DFT results

| Crystal | Symmetry | Functional | Remark | Mixing energy relative to LiFe₆Ge₄ and LiFe₆Si₄ in the R3̄m structure [meV per atom] |
|---|---|---|---|---|
| LiFe6Si2Ge2 | R3m | PW91 | doubtful: it includes the strain energy of another functional's geometry | 9.719 |
| LiFe₆Si₃Ge | R3m, #160 | PW91 | doubtful: it includes the strain energy of another functional's geometry | 1.361 |